individual Ni atom on the (0001) surface of Co by transition-state theory on RPBE (remark: the same calculation in r2SCAN+rVV10 missed its lab check on barriers; only a scale, as the barrier is under 3 kT) -> rate per path of hopping in the easiest direction (400 °C) 2.3e+11 s⁻¹
a single Cu adatom on Mo(110) with Sb in a quarter of its top layer by transition-state theory on PBEsol with r²SCAN+rVV10's prefactor (remark: not checked against measurements; the added element's arrangement is assumed) -> rate per path of hopping in the easiest direction (25 °C) 9.6 s⁻¹, rate per path of hopping in the easiest direction (100 °C) 2000 s⁻¹, rate per path of hopping in the easiest direction (250 °C) 840000 s⁻¹, rate per path of hopping in the easiest direction (400 °C) 2.4e+07 s⁻¹
isolated Mo adatom on Cu(111) under 1.5% biaxial tensile strain by transition-state theory on r²SCAN+rVV10 (remark: not checked against measurements; only a scale, as the barrier is under 3 kT) -> rate per path of hopping in the easiest direction (25 °C) 4.9e+11 s⁻¹, rate per path of hopping in the easiest direction (100 °C) 5.9e+11 s⁻¹, rate per path of hopping in the easiest direction (250 °C) 7.3e+11 s⁻¹, rate per path of hopping in the easiest direction (400 °C) 8.2e+11 s⁻¹
single Cu adatom on 1 ML pseudomorphic Rh/Ir(111) by transition-state theory on r²SCAN+rVV10 (remark: not checked against measurements; the program warned about an electronic state; the added element's arrangement is assumed; only a scale, as the barrier is under 3 kT) -> rate per path of hopping in the easiest direction (250 °C) 1.2e+11 s⁻¹, rate per path of hopping in the easiest direction (400 °C) 2.2e+11 s⁻¹
individual Ru atom on the (110) surface of W by transition-state theory on RPBE with r²SCAN+rVV10's prefactor (remark: the same calculation in r2SCAN+rVV10 missed its lab check on barriers) -> rate per path of hopping in the easiest direction (25 °C) 0.031 s⁻¹, rate per path of hopping in the easiest direction (100 °C) 18 s⁻¹, rate per path of hopping in the easiest direction (250 °C) 26000 s⁻¹, rate per path of hopping in the easiest direction (400 °C) 1.4e+06 s⁻¹
Cu/Ru(0001) (single adatom, 1.5% biaxial compression) by transition-state theory on RPBE with r²SCAN+rVV10's prefactor (remark: not checked against measurements) -> rate per path of hopping in the easiest direction (25 °C) 5.1e+10 s⁻¹